Computed values

Compound  Symmetry  Functional  Remark  Maximum zone-center phonon frequency (no LO-TO splitting) [cm⁻¹]
2H-vanadium ditelluride  No. 194  HSE06+D3(BJ)  without LO-TO splitting  334